Simulation summary

| Formula | System | Theory | Remark | Result |
|---|---|---|---|---|
| hydroxylated monoclinic HfO$_{2}$($\bar{1}$11) surface (2.3 terminal OH/nm², 2.3 bridging OH/nm²) | surface Hf atom (bonded to 6 O, and to O of the adsorbate; 1.6 Å below the adsorbate-free surface's top heavy atom; one of 2 alike) beside the adsorbed product of the step O-MoO2Cl* + H2O → O-MoO2(OH)* + HCl (earlier: MoO2Cl2 binds at O-H and loses Cl as HCl), adsorbate coverage of 0.76 per nm² | HSE06 ΔSCF on r2SCAN+rVV10 geometries | its lab check passed, but had no case like this; the product may have lower forms; less sure for a transition metal in a compound | XPS chemical shift of Hf 4f7/2 from the substrate component 0.16 eV |
| silanol-terminated SiO$_{2}$ (α-cristobalite, (101) face) with 4.9 single ≡Si–OH sites per nm² | Hf atom (in H5HfO3Si; bonded to 3 O, and to 2 O of the surface) of the adsorbed product of the step Hf-O-H* + SiH3(NiPr2) → Hf-O-SiH3* + HNiPr2 (earlier: HfCl4 binds at O-H and loses Cl as HCl, then H2O replaces the grafted group's Cl with OH, releasing HCl (three times)), adsorbate coverage of 0.61 per nm² | PBEsol ΔSCF on r2SCAN+rVV10 geometries | not checked against measurements; the product may have lower forms; less sure for a transition metal in a compound | E$_{B}$(Hf 4f7/2) − E$_{B}$(Hf 4f7/2 of Hf bonded to 4 Cl in gas-phase HfCl$_{4}$) -1.49 eV |